Simulation summary

BaRhRuO6 in #149; r²SCAN; mean phonon frequency (Ba) 85 cm-1; mean phonon frequency (Rh) 256 cm-1; mean phonon frequency (Ru) 256 cm-1; mean phonon frequency (O) 425 cm-1